Computed values

B2 ruthenium aluminide in Pm-3m | PBE | near-Fermi-level density of states (DOS, window half-width ≈ 0.2 eV): 0.791 states/eV per atom | mean Fermi velocity ⟨v<sub>F</sub>⟩: 5.569 10⁵ m/s